crystal	theory	remark	result	measured
junction between β-(AlxGa1−x)2O3 (x = 0.125) and β-Al0.75In0.5Ga0.75O3 on β-Al0.75In0.5Ga0.75O3(010)	a dielectric-dependent hybrid with spin–orbit coupling	this method failed a lab check: barrier for holes	barrier height for holes going from β-Al0.25Ga1.75O3 to β-Al0.75In0.5Ga0.75O3 0.0540 eV	-
Ba0.5Sr0.5ZrO3/La0.5Y0.5LuO3 on Ba0.5Sr0.5HfO3(001)	a dielectric-dependent hybrid with spin–orbit coupling	-	barrier height for holes going from Ba0.5Sr0.5ZrO3 to La0.5Y0.5LuO3 -0.797 eV; theoretical bandgap of Ba0.5Sr0.5ZrO3 5.49 eV; theoretical bandgap of La0.5Y0.5LuO3 6.42 eV	-
junction between Sr0.5Pb0.5Hf0.75Sn0.25O3 and SrHfO3 on SrHfO3(001)	a dielectric-dependent hybrid with spin–orbit coupling	-	barrier height for holes going from Sr0.5Pb0.5Hf0.75Sn0.25O3 to SrHfO3 1.10 eV; theoretical bandgap of Sr0.5Pb0.5Hf0.75Sn0.25O3 4.36 eV; theoretical bandgap of SrHfO3 6.44 eV	-
junction between Ca0.5Pb0.5Zr0.5Sn0.5O3 and SrHfO3 on SrHfO3(001)	a dielectric-dependent hybrid with spin–orbit coupling	-	barrier height for holes going from Ca0.5Pb0.5Zr0.5Sn0.5O3 to SrHfO3 1.25 eV; theoretical bandgap of Ca0.5Pb0.5Zr0.5Sn0.5O3 4.44 eV; theoretical bandgap of SrHfO3 6.44 eV	-
junction between BaxSr1−xZrO3 (x = 0.5) and SrZrO3 on SrZr0.25Sn0.75O3(001)	a dielectric-dependent hybrid with spin–orbit coupling	-	barrier height for holes going from Ba0.5Sr0.5ZrO3 to SrZrO3 0.0665 eV; theoretical bandgap of Ba0.5Sr0.5ZrO3 5.58 eV; theoretical bandgap of SrZrO3 5.91 eV	-
AgNbO3/K0.5Ag0.5Nb0.75Sb0.25O3 on AgNbO3(001)	a dielectric-dependent hybrid with spin–orbit coupling	-	barrier height for holes going from AgNbO3 to K0.5Ag0.5Nb0.75Sb0.25O3 0.617 eV; theoretical bandgap of AgNbO3 2.26 eV; theoretical bandgap of K0.5Ag0.5Nb0.75Sb0.25O3 2.93 eV	-
junction between BaHfxGe1−xO3 (x = 0.5) and BaSnxTi1−xO3 (x = 0.5) on Ba0.5Pb0.5Sn0.5Ti0.5O3(001)	a dielectric-dependent hybrid with spin–orbit coupling	-	barrier height for holes going from BaHf0.5Ge0.5O3 to BaSn0.5Ti0.5O3 -0.0588 eV; theoretical bandgap of BaHf0.5Ge0.5O3 6.33 eV; theoretical bandgap of BaSn0.5Ti0.5O3 4.89 eV	-
junction between β-AlGaO3 and β-Ga2O3 on β-Al0.75Ga1.25O3(001)	a dielectric-dependent hybrid with spin–orbit coupling	this method failed a lab check: barrier for holes	barrier height for holes going from β-AlGaO3 to β-Ga2O3 -0.0993 eV	-
junction between LaAlO3 and SrTiO3 on NaTa0.75Nb0.25O3(001)	a dielectric-dependent hybrid with spin–orbit coupling	-	barrier height for holes going from LaAlO3 to SrTiO3 -0.166 eV; theoretical bandgap of LaAlO3 5.39 eV; theoretical bandgap of SrTiO3 3.49 eV	the interface of SrTiO3 with LaAlO3: valence band offset = 0.35 eV (SrTiO3's edge is the higher, LaAlO3 film grown by molecular beam epitaxy on SrTiO3, core-level photoemission)
AgNbO3/CaZr0.5Ge0.5O3 on KSbO3(001)	a dielectric-dependent hybrid with spin–orbit coupling	-	barrier height for holes going from AgNbO3 to CaZr0.5Ge0.5O3 1.29 eV; theoretical bandgap of AgNbO3 2.27 eV; theoretical bandgap of CaZr0.5Ge0.5O3 6.31 eV	-
junction between β-Ga2O3 and β-(AlxIn1−x)2O3 (x = 0.75) on β-Ga2O3(001)	a dielectric-dependent hybrid with spin–orbit coupling	this method failed a lab check: barrier for holes	barrier height for holes going from β-Ga2O3 to β-Al1.5In0.5O3 0.254 eV	-
junction between GaSb and Hg0.0625Zn0.125Cd0.8125Se on GaSb(110)	HSE06 with spin–orbit coupling	-	barrier height for holes going from GaSb to Hg0.0625Zn0.125Cd0.8125Se 1.39 eV; theoretical bandgap of GaSb 0.593 eV; theoretical bandgap of Hg0.0625Zn0.125Cd0.8125Se 1.28 eV	-
β-In0.25Ga1.75O3/β-Al1.5Ga0.5O3 on β-Al0.5Ga1.5O3(010)	a dielectric-dependent hybrid with spin–orbit coupling	this method failed a lab check: barrier for holes	barrier height for holes going from β-In0.25Ga1.75O3 to β-Al1.5Ga0.5O3 0.120 eV	-
junction between BaSnxGe1−xO3 (x = 0.5) and SrHfxTi1−xO3 (x = 0.5) on BaSn0.5Ge0.5O3(001)	a dielectric-dependent hybrid with spin–orbit coupling	-	barrier height for holes going from BaSn0.5Ge0.5O3 to SrHf0.5Ti0.5O3 -0.0286 eV; theoretical bandgap of BaSn0.5Ge0.5O3 2.04 eV; theoretical bandgap of SrHf0.5Ti0.5O3 4.65 eV	-
KTaO3/LaAl0.5Sc0.5O3 on SrTiO3(001)	a dielectric-dependent hybrid with spin–orbit coupling	-	barrier height for holes going from KTaO3 to LaAl0.5Sc0.5O3 -0.127 eV; theoretical bandgap of KTaO3 3.85 eV; theoretical bandgap of LaAl0.5Sc0.5O3 6.46 eV	-
junction between β-AlGaO3 and β-Ga2O3 on β-Ga2O3(001)	a dielectric-dependent hybrid with spin–orbit coupling	this method failed a lab check: barrier for holes	barrier height for holes going from β-AlGaO3 to β-Ga2O3 -0.140 eV	-